HSE gives Hf1 Se4 Sr2 [I4/mmm, No. 139] a theoretical density of 5.421 g cm⁻³, an average nearest-neighbor distance of 2.708 Å, a unit-cell parameter a of 5.112 Å, a cell parameter along the c axis of 15.70 Å and an average distance from the Sr site to its 9 nearest neighbors of 3.452 Å.
r2SCAN+D3(BJ) predicts that Cd1 Cl4 Nb1 [C2/m, No. 12] has a theoretical density of 3.797 g cm⁻³, an average nearest-neighbor distance of 2.522 Å, a unit-cell parameter a of 12.92 Å, a lattice constant b of 3.217 Å, a cell parameter along the c axis of 8.073 Å and a lattice angle β of the conventional cell of 115.2 deg.
r²SCAN predicts that C2 Ge1 Si2 [R-3m, No. 166] has a theoretical density of 3.691 g cm⁻³, an average nearest-neighbor distance of 1.916 Å, a unit-cell parameter a of 3.355 Å, a cell parameter along the c axis of 42.32 Å and an average distance from the C site to its 4 nearest neighbors of 1.950 Å.
r²SCAN gives Cd2HfO4 [Cmmm] a theoretical density of 8.052 g cm⁻³, an average nearest-neighbor distance of 2.092 Å, a unit-cell parameter a of 5.765 Å, a lattice constant b of 10.15 Å, a cell parameter along the c axis of 3.295 Å and an avg. distance from Cd to its 4 NNs of 2.200 Å.
r²SCAN gives lanthanum arsenate (LaAsO4) [I41/amd, No. 141] a theoretical density of 5.130 g cm⁻³, an average nearest-neighbor distance of 1.820 Å, a unit-cell parameter a of 7.401 Å, a cell parameter along the c axis of 6.567 Å and an average distance from the As site to its 4 nearest neighbors of 1.692 Å.
r²SCAN gives ScLiZnAl [F-43m] a theoretical density of 3.744 g cm⁻³, an average nearest-neighbor distance of 2.749 Å, a unit-cell parameter a of 6.349 Å and an average distance from the Li site to its 8 nearest neighbors of 2.749 Å.
HSE gives FrInTe2 [P63/mmc] a theoretical density of 6.401 g cm⁻³, an average nearest-neighbor distance of 3.235 Å, a unit-cell parameter a of 4.444 Å, a cell parameter along the c axis of 18.00 Å and an average distance from the In site to its 6 nearest neighbors of 3.022 Å.
r²SCAN predicts that Ag1 Co1 Ti1 [I4mm, No. 107] has a theoretical density of 8.247 g cm⁻³, an average nearest-neighbor distance of 2.535 Å, a unit-cell parameter a of 3.056 Å, a cell parameter along the c axis of 9.254 Å and an average distance from the Co site to its 9 nearest neighbors of 2.627 Å.
r²SCAN predicts that Ag1 Cu1 Fr2 Te4 Ti1 [C222, No. 21] has a theoretical density of 6.064 g cm⁻³, an average nearest-neighbor distance of 2.940 Å, a unit-cell parameter a of 6.534 Å, a lattice constant b of 15.65 Å, a cell parameter along the c axis of 6.297 Å and an avg. distance from Cu to its 4 NNs of 2.625 Å.
r²SCAN gives AgScS2 [P3m1] a theoretical density of 4.309 g cm⁻³, an average nearest-neighbor distance of 2.510 Å, a unit-cell parameter a of 3.784 Å, a cell parameter along the c axis of 6.743 Å and an average distance from the Sc site to its 6 nearest neighbors of 2.598 Å.
r²SCAN gives C1 N1 Ta1 Ti1 [Imm2, No. 44] a theoretical density of 9.895 g cm⁻³, an average nearest-neighbor distance of 2.191 Å, a unit-cell parameter a of 2.843 Å, a lattice constant b of 2.898 Å, a cell parameter along the c axis of 10.38 Å and an average distance from the Ti site to its 6 nearest neighbors of 2.217 Å.
r²SCAN gives SrCu3Ga [I4mm] a theoretical density of 6.375 g cm⁻³, an average nearest-neighbor distance of 2.604 Å, a unit-cell parameter a of 4.401 Å, a cell parameter along the c axis of 9.358 Å and a mean first-shell distance ⟨R⟩ for the Cu site of 2.463 Å.
GGA-PBEsol predicts that Hf3 La1 [Cmmm, No. 65] has a theoretical density of 11.86 g cm⁻³, an average nearest-neighbor distance of 3.192 Å, a unit-cell parameter a of 6.383 Å, a lattice constant b of 9.210 Å, a cell parameter along the c axis of 3.212 Å and an average distance from the Hf site to its 12 nearest neighbors of 3.220 Å.
r²SCAN gives Cs2 Te5 [C2/m, No. 12] a theoretical density of 4.907 g cm⁻³, an average nearest-neighbor distance of 3.139 Å, a unit-cell parameter a of 12.30 Å, a lattice constant b of 9.583 Å, a cell parameter along the c axis of 5.851 Å and a lattice angle β of the conventional cell of 117.5 deg.
r²SCAN predicts that K1 Na2 O4 P1 [I-42m, No. 121] has a theoretical density of 2.714 g cm⁻³, an average nearest-neighbor distance of 1.888 Å, a unit-cell parameter a of 5.577 Å, a cell parameter along the c axis of 7.085 Å and an average distance from the P site to its 4 nearest neighbors of 1.549 Å.
r²SCAN gives Pd1 Sb2 Zn1 [P-3m1, No. 164] a theoretical density of 8.000 g cm⁻³, an average nearest-neighbor distance of 2.693 Å, a unit-cell parameter a of 4.374 Å, a cell parameter along the c axis of 5.203 Å and an average distance from the Zn site to its 8 nearest neighbors of 2.827 Å.
r²SCAN predicts that BaSiF6 [Fm-3m] (+1.5% biaxial strain in the (001) plane) has a theoretical density of 2.874 g cm⁻³, an average nearest-neighbor distance of 1.807 Å, a minimum distance from Si to its nearest neighbors of 1.694 Å, a longest Si bond length in the first coordination shell of 1.700 Å and a strain along the (001) plane normal of -0.293 %. Experiment gives unstrained BaSiF6 (R-3m) a density of 4.29 g/cm³ (294 K).
r²SCAN gives Cd1 Pb3 Se1 Te3 [R3m, No. 160] a theoretical density of 7.831 g cm⁻³, an average nearest-neighbor distance of 3.122 Å, a unit-cell parameter a of 4.479 Å, a cell parameter along the c axis of 43.78 Å and an average distance from the Cd site to its 6 nearest neighbors of 3.070 Å.
r²SCAN gives HfZr3O8 [C222] a theoretical density of 5.625 g cm⁻³, an average nearest-neighbor distance of 2.067 Å, a unit-cell parameter a of 5.669 Å, a lattice constant b of 10.66 Å, a cell parameter along the c axis of 5.669 Å and an average distance from the Zr site to its 6 nearest neighbors of 2.099 Å.
GGA-PBEsol gives FeGa2Si [P63/mmc] a theoretical density of 6.905 g cm⁻³, an average nearest-neighbor distance of 2.431 Å, a unit-cell parameter a of 3.980 Å, a cell parameter along the c axis of 7.830 Å and an average distance from the Ga site to its 11 nearest neighbors of 2.642 Å.
r2SCAN+D3(BJ) predicts that Hf1 S6 Te2 W3 [P3m1, No. 156] has a theoretical density of 7.933 g cm⁻³, an average nearest-neighbor distance of 2.497 Å, a unit-cell parameter a of 3.341 Å and an average distance from the W site to its 6 nearest neighbors of 2.526 Å.
r²SCAN gives B1 Ca2 Pt1 [R3m, No. 160] a theoretical density of 5.050 g cm⁻³, an average nearest-neighbor distance of 2.581 Å, a unit-cell parameter a of 3.765 Å, a cell parameter along the c axis of 22.98 Å and an average distance from the Pt site to its 3 nearest neighbors of 2.174 Å.
r²SCAN gives Pd5GaSe [P4/mmm] a theoretical density of 10.20 g cm⁻³, an average nearest-neighbor distance of 2.616 Å, a unit-cell parameter a of 3.985 Å, a cell parameter along the c axis of 6.975 Å and an average distance from the Ga site to its 12 nearest neighbors of 2.757 Å.
r²SCAN predicts that Al2 Ni1 Y1 [P4/mmm, No. 123] has a theoretical density of 4.733 g cm⁻³, an average nearest-neighbor distance of 2.835 Å, an avg. distance from Y to its 8 NNs of 2.906 Å and an avg. distance from Ni to its 8 NNs of 2.906 Å.
r²SCAN predicts that Cu1 Pd1 [C2/m, No. 12] has a theoretical density of 10.64 g cm⁻³, an average nearest-neighbor distance of 2.563 Å, a unit-cell parameter a of 8.985 Å, a lattice constant b of 2.763 Å, a cell parameter along the c axis of 4.434 Å and a lattice angle β of the conventional cell of 105.5 deg.
r²SCAN gives Be1 Mg3 N2 O1 [P4/mmm, No. 123] a theoretical density of 2.941 g cm⁻³, an average nearest-neighbor distance of 1.824 Å, a unit-cell parameter a of 3.070 Å, a cell parameter along the c axis of 7.548 Å and a mean first-shell distance ⟨R⟩ for the Mg site of 2.167 Å.
r²SCAN gives Pt1 Si1 Zn1 [P4/nmm, No. 129] a theoretical density of 9.698 g cm⁻³, an average nearest-neighbor distance of 2.488 Å, a unit-cell parameter a of 4.151 Å, a cell parameter along the c axis of 5.735 Å and an average distance from the Zn site to its 10 nearest neighbors of 2.808 Å.
r²SCAN gives Cd3 Mg2 S2 Se3 [R3m, No. 160] a theoretical density of 4.326 g cm⁻³, an average nearest-neighbor distance of 2.546 Å, a unit-cell parameter a of 4.207 Å, a cell parameter along the c axis of 51.61 Å and an average distance from the Cd site to its 4 nearest neighbors of 2.606 Å.
r²SCAN gives Sc3Pd2Ni [P4/mmm] a theoretical density of 6.574 g cm⁻³, an average nearest-neighbor distance of 2.791 Å, a unit-cell parameter a of 3.221 Å, a cell parameter along the c axis of 9.894 Å and an average distance from the Ni site to its 8 nearest neighbors of 2.749 Å.
r²SCAN gives C1 Zn1 Zr2 [R-3m, No. 166] a theoretical density of 6.465 g cm⁻³, an average nearest-neighbor distance of 2.461 Å, a unit-cell parameter a of 3.323 Å, a cell parameter along the c axis of 20.94 Å and an average distance from the Zn site to its 12 nearest neighbors of 3.124 Å.
r²SCAN gives ScNiCu [Imma] a theoretical density of 6.599 g cm⁻³, an average nearest-neighbor distance of 2.587 Å, a unit-cell parameter a of 4.871 Å, a lattice constant b of 4.990 Å, a cell parameter along the c axis of 6.924 Å and an average distance from the Sc site to its 16 nearest neighbors of 2.916 Å.
r²SCAN gives magnesium orthogermanate (Mg2GeO4) [P-3m1, No. 164] a theoretical density of 4.020 g cm⁻³, an average nearest-neighbor distance of 1.849 Å, a unit-cell parameter a of 5.981 Å, a cell parameter along the c axis of 4.940 Å and an avg. distance from Ge to its 4 NNs of 1.771 Å. As measured, Mg2GeO4 (olivine, Pnma) has a density of 4.04 g/cm³.